tetragonal WSi₂ in I4/mmm, tetragonal, N atoms randomly occupying interstitial sites, N_defects/N_sites = 12.2/100 | r2SCAN on PBEsol geometries (remark: a cell changed shape, which a film might not allow) | density of states at the Fermi level 0.19 states/(eV atom)
dehydrated a-SiO₂ surface carrying free OH groups (1.4 per nm²) alongside strained, exposed Si atoms, surface Si atom (bonded to 4 O, and to O of the adsorbate; 1.0 Å below the adsorbate-free surface's top heavy atom; one of 2 alike) beside intact adsorbed Si(nPr)(OMe)3, adsorbate coverage of 0.69 per nm² | r2SCAN on r2SCAN+rVV10 geometries (remark: one small patch, and a learned potential made the glass; the surface is metastable, as it has a lower form) | net Bader charge of the silicon atom in the ground state 3.23 e | final-state Bader charge of Si, including the core-hole charge 3.36 e | initial-state ΔBE(Si 2p3/2) range across like atoms (max − min) 0.13 eV
Cu in Fm-3m, Cu vacancy at the extrinsic stacking fault on (111) | RPBE on r2SCAN geometries (remark: not checked against measurements) | segregation energy at the site closest to the fault plane (negative = bound) -0.007 eV
the reaction Rh(cod)(Cp)* + O* → Rh(cyclo[CCHCHCHCH])(cod)* + OH* on Rh(211), cod: 1,5-cyclooctadiene | RPBE//rev-vdW-DF2 (remark: this method puts whole depositions too far uphill) | reaction energy at infinite separation of the adsorbed species -1.61 eV
β-Si₃N₄, V_Si-V_N complex, charge 0, spin 1/2, on the N site with 3 Si at a mean 1.73 Å, about Cs symmetry, nucleus: Si with 4 N at 1.71 to 1.75 Å, 1.71 Å from the atom with the most spin, mean of 2 alike | DD-PBE0 on HSE06 geometries | ∫(ρ↑ − ρ↓) dV over the atom's Voronoi cell 0.004 electrons
monoclinic HfO₂, space group P21/c, doped with aluminum (6.25% of cation sites) and containing 1.56% compensating oxygen vacancies, in-plane cell vectors of the polar phase's (001) plane scaled by -1% biaxial strain, own orientation of lowest energy, one special quasi-random Hf₃₀Al₂O₆₃ cell | r2SCAN+rVV10 | average AIM (Bader) charge of Al 2.59 e | average AIM (Bader) charge of Hf 2.71 e | average AIM (Bader) charge of O -1.38 e
Y-doped zinc-blende GaN (50% of cations replaced), stress-free, Ga₂₄Y₂₄N₄₈ SQS supercell, one configuration | r2SCAN+rVV10 | average AIM (Bader) charge of Ga 1.57 e | average AIM (Bader) charge of Y 1.95 e | average AIM (Bader) charge of N -1.76 e
β-Ga2O3 in C2/m, Li on Ga's site next to interstitial H, in its lowest form at each charge | HSE06 (remark: the supercell may bias an open shell's anisotropy; not checked against measurements) | lowest eigenvalue of the elastic dipole tensor in charge state 0 (positive for lattice expansion) -1.7 eV | intermediate eigenvalue of the elastic dipole tensor in charge state 0 (positive for lattice expansion) 2.5 eV | maximum eigenvalue of the elastic dipole tensor P_ij for q = 0 (positive = expansive) 6.7 eV